Crystal; Space group; Case; Functional; Remark; Result
Ta2N; P-31m; In on N's site, the lowest of the inequivalent sites; optB86b-vdW on r²SCAN geometries; not checked against measurements; solution energy (against bulk In and N2) 10.45 eV
non-crystalline ZrSiO4; -; one N2 molecule, at one cell's lowest site, centred 2.61 Å from the nearest atom of the undisturbed glass, closest contact N to O 2.65 Å; PBE0-D3(BJ) on r²SCAN+rVV10 geometries; "not checked against measurements; a learned potential made the glass"; solution energy (from the free gas, negative if bound) -0.17 eV